compound & symmetry & case & method & largest strain on filling it with Li [%] & mean voltage of filling it with Li [V] & capacity on filling it with Li [mAh/g] \\
\hline
LiTiVO4 & P4122 & element: Li & r2SCAN & 0.6 & 1.69 & 152 \\